Calculated properties

According to AM05+U, Ba2IrZnO6 (Fm-3m) (at 12 GPa) (remark: not the ground state) has a magnetization M of 0.19 Bohr magnetons per atom.
According to DFT (r2SCAN), Ir2YGeP (I4mm, #107) has a mass density of 11.61 g/cm³, a nearest-neighbor distance averaged over all atoms of 2.509 Å, a lattice parameter a of 4.040 Å, a lattice constant c of 10.12 Å and a mean distance d_avg of the 4 nearest atoms from the Ir site of 2.427 Å.
According to DFT (r2SCAN), TaLa2NaSO5 (Pc, #7) has a static relative permittivity of 18.9.
At the DFT (r2SCAN) level, Sc2RuCo (P4/mmm) (remark: without LO-TO splitting) shows a highest-frequency Γ mode without LO–TO splitting of 330 cm^-1.
According to hybrid DFT (HSE06), B4NP3 (P3m1) (remark: doubtful) has an electron band mass of 0.37 m_0.
At the DFT-PBEsol level, BaSrNi2O6 (Fm-3m) (remark: doubtful) shows an incompressibility of 156 GPa.
According to DFT-PBEsol, RaP2O6 (P-31m) has an incompressibility of 142 GPa.
According to MACE-MPA-0+D3(BJ) (machine-learned potential), AlBa2O3Br (P4/nmm, #129) has an elastic stiffness coefficient c44 of 26.29 GPa, a νH of 0.234, a polycrystalline longitudinal sound velocity of 4.032 km/s, an isotropic aggregate VS of 2.377 km/s and a θD from elastic constants of 297.0 K.
At the HISS level, In3Pd2 (P-3m1, #164) (-2% uniaxial strain parallel to [11-20]) shows a frequency of the lowest Γ-point optical mode (negative values denote imaginary frequencies) of 90.61 cm^-1.
According to MACE-MPA-0 (machine-learned potential), MoTi3CN (Imm2, #44) (remark: without LO-TO splitting) has a highest-frequency Γ mode without LO–TO splitting of 656 cm^-1.
According to hybrid DFT (HSE06), AlZrSc (I4mm, #107) (remark: without LO-TO splitting) has a highest-frequency Γ mode without LO–TO splitting of 283 cm^-1.
At the DFT (r2SCAN) level, Ag2Rh3Sb (P-3m1, #164) (under biaxial strain of +2.4% in the (0001) plane) shows a lattice parameter a of 4.576 Å, a lattice constant c of 5.397 Å, a mass density of 10.96 g/cm³, a nearest-neighbor distance averaged over all atoms of 2.693 Å, a minimum first-shell coordination distance d_min of Ag of 2.690 Å and a maximum first-shell bond length around silver of 3.295 Å.
At the DFT (r2SCAN) level, PbSnMo2O8 (P2_1, #4) shows a formation energy from the elements of -1.92 eV atom⁻¹.
At the RPA@r²SCAN level, GaY2Sc3N6 (P-6m2, #187) shows a formation energy from the elements of -1.53 eV atom⁻¹.
According to N12, CdCaCs2P2 (P-4m2, #115) has a frequency of the lowest Γ-point optical mode (negative values denote imaginary frequencies) of 52.32 cm^-1.
At the DFT-PBEsol level, NiAlF6 (R-3, #148) (remark: doubtful: the cell is unstable against strain in DFT) shows an elastic stiffness coefficient c11 of -27.20 GPa, an elastic stiffness coefficient c12 of -115.6 GPa, an elastic stiffness coefficient c13 of -91.56 GPa, an elastic stiffness coefficient c33 of -0.97 GPa and an elastic stiffness coefficient c44 of 66.48 GPa.